Within r²SCAN+rVV10, a cluster of 5 W atoms on the bare AlN(10-10) surface (no chemical reaction with the support) (remark: this method missed its lab check; a larger cell may hold a lower, longer shape) is found to have an energy of the heaped or upright form less the flat-lying form of 0.54 eV. Within scalar-relativistic r²SCAN, a neutral Ag atom interacting with a neutral Pt atom in vacuum (energetically lowest electronic state obtained) is found to have a HOMO eigenvalue at an interatomic distance of 1.5 Å of -4.64 eV, a HOMO eigenvalue at an interatomic distance of 1.6 Å of -4.72 eV, a HOMO eigenvalue at an interatomic distance of 1.8 Å of -5.02 eV, a HOMO eigenvalue at an interatomic distance of 2 Å of -5.05 eV, a HOMO eigenvalue at an interatomic distance of 2.2 Å of -4.87 eV and a HOMO eigenvalue at an interatomic distance of 2.4 Å of -5.08 eV.